At the SevenNet-l3i5 (machine-learned potential) level, tetragonal FNaRb2Te (space group P4/mmm) shows a bulk modulus of 22 GPa.

At the MACE-MPA-0 (machine-learned potential) level, trigonal Cs2NaO9Ta3 (space group P-3m1) shows a bulk modulus of 174 GPa.

At the PET-OMat-S (machine-learned potential) level, HfTiPdCu (space group P4mm) shows a bulk modulus of 133 GPa.

According to SevenNet-0+D3(BJ) (machine-learned potential), triclinic As2OS2 (space group P1) has a bulk modulus of 20 GPa.

At the PET-OMat-S (machine-learned potential) level, rhombohedral Cr3Hf2Pt (space group R-3m) shows a bulk modulus of 175 GPa.

At the GGA-PBEsol level, cubic MgRhRuZr (space group F-43m) shows a bulk modulus of 167 GPa.

According to r²SCAN+D3(BJ), triclinic Bi2Se5Sn (space group P1) has a bulk modulus of 14 GPa.

According to GGA-PBEsol, rhombohedral In3Sc3Se8Zr (space group R-3m) has a bulk modulus of 39 GPa.

At the GGA-PBEsol level, orthorhombic Rh5W3 (space group Amm2) shows a bulk modulus of 318 GPa.

At the PET-OMAD-S (machine-learned potential) level, tetragonal PtSe (space group P42/mmc) shows a bulk modulus of 105 GPa.

At the rVV10 level, trigonal Ge3S4Te2 (space group P3m1) shows a bulk modulus of 38 GPa.

At the HSE level, tetragonal SiTiZn2 (space group P4/mmm) shows a bulk modulus of 124 GPa.

At the GGA-PBEsol level, cubic Ge4NiPt3Ti4 (space group P-43m) shows a bulk modulus of 165 GPa.

At the PET-MAD-S 1.6 (machine-learned potential) level, orthorhombic Mo2NbSi6 (space group C222) shows a bulk modulus of 169 GPa.

According to GGA-PBEsol, tetragonal Mo3Ta2V (space group P4/mmm) has a bulk modulus of 244 GPa.

According to GGA-PBEsol, KGaH (space group R-3m) has a bulk modulus of 21 GPa.